Calculated properties

crystal & system & functional & remark & HOMO offset relative to the polar orthorhombic Pca2_1 phase, with levels aligned at the anions [eV] & conduction band minimum relative to that of the polar Pca21 phase (aligned at the anions) [eV] \\
\hline
ZrO$_2$:Al,F (antipolar Pbca, Al = 12.5% of cations, F = 6.25% of anions) & stress-free, Zr$_{28}$Al$_4$O$_{60}$F$_4$ SQS supercell, one configuration & HSE06 on r2SCAN+rVV10 geometries & not checked against measurements; the polar phase is strongly distorted; a more distorted form of the stress-free polar phase is lower & 0.11 & -0.25 \\
ZrO$_2$:Gd,F (antipolar Pbca, Gd = 6.25% of cations, F = 3.12% of anions) & stress-free, Zr$_{30}$Gd$_2$O$_{62}$F$_2$ SQS supercell, one configuration & HSE06 on r2SCAN+rVV10 geometries & not checked against measurements; 4f levels left out & -0.12 & -0.20 \\
lanthanum and gadolinium co-doped monoclinic ZrO$_2$ (P21/c) on 3.12% and 3.12% of cation sites respectively, with 1.56% of O sites vacant for charge compensation & stress-free, Zr$_{30}$LaGdO$_{63}$ SQS supercell, one configuration & HSE06 on r2SCAN+rVV10 geometries & not checked against measurements; 4f levels left out & 0.00 & 0.07 \\
tetragonal Hf$_{0.5}$Zr$_{0.5}$O$_2$:Ce (P42/nmc, Ce at 18.8% of cations) & stress-free, Hf$_{13}$Zr$_{13}$Ce$_6$O$_{64}$ SQS supercell, one configuration & HSE06 on r2SCAN+rVV10 geometries & not checked against measurements; the tetragonal cell is distorted, and is tetragonal only on average & -0.08 & -0.06 \\
tetragonal (P42/nmc) HfO2 with W on 6.25% of the cation sites and compensating vacancies on 3.12% of the cation sites & stress-free, one quasi-random Hf29W2O64 cell & HSE06 on r2SCAN+rVV10 geometries & not checked against measurements; the tetragonal cell is distorted, and is tetragonal only on average & -0.08 & 0.36 \\
monoclinic (P21/c) HfO2 with La on 3.12% of the cation sites, Sc on 3.12% of the cation sites and compensating vacancies on 1.56% of the O sites & stress-free, one quasi-random Hf30LaScO63 cell & HSE06 on r2SCAN+rVV10 geometries & not checked against measurements & 0.05 & 0.07 \\
P21/c HfO$_2$ with 18.8% of the cations replaced by Nd, charge-balanced by O vacancies at 4.69% site concentration & stress-free, Hf$_{26}$Nd$_6$O$_{61}$ SQS supercell, one configuration & HSE06 on r2SCAN+rVV10 geometries & not checked against measurements; the polar phase is strongly distorted; 4f levels left out & -0.04 & 0.35 \\
tetragonal HfO$_2$:Zr (P42/nmc, Zr at 25% of cations) & stress-free, Hf$_{24}$Zr$_8$O$_{64}$ SQS supercell, one configuration & HSE06 on r2SCAN+rVV10 geometries & not checked against measurements & -0.19 & 0.11 \\